[optB88-vdW] NbAg3Au [Cm] (remark: doubtful: it includes the strain energy of another functional's geometry): formation energy = 0.19 eV per atom